DFT results

orthorhombic MgMnPt$_2$ (Pmmm), uniaxially strained by +2.25% along [110], zero transverse strain by AM05 → magnetization M 0.00 μB per atom